Calculated properties

Task: estimate the HSE06+rVV10 on r2SCAN+rVV10 geometries result for lone Ni atom on a substrate-free pristine 1H-WS2 single layer (remark: not checked against measurements).
Answer: barrier to pass through the sheet from where it lands 3.84 eV

Q: What does r2SCAN on HSE06 geometries give for a C-on-Si substitution neighboring a C-on-O substitution in α-quartz silica (space group No. 154) (charge +1, spin 1/2, about C1 symmetry, nucleus: O with 1 C at 1.28 Å and 1 Si at 1.70 Å, 2.31 Å from the atom with the most spin)?
A: The quadrupole coupling eQVzz/h of ¹⁷O is -8.37 MHz and the net spin on the atom (in its Voronoi cell) is 0.051 electrons.